DFT results

r²SCAN run on BaSbO3 (space group C2/m) finished: V/N = 15.2 Å3/atom
SevenNet-l3i5 (machine-learned potential) run on HfZrCo2Cu2Zn2 (space group P-4m2) finished: V/N = 14.3 Å3/atom